calcium metagermanate perovskite (Pnma) by r2SCAN+rVV10 → largest longitudinal-mode acousto-optic figure of merit 1.87 10⁻¹⁵ s³/kg, largest Brillouin scattering figure of merit n⁷p²/ρv 75.0 10⁻⁹ m² s/kg, pressure derivative of the average refractive index (dn/dP) -3.77 10⁻³ per GPa, max. stress optical coefficient (SOC) 2.86 per TPa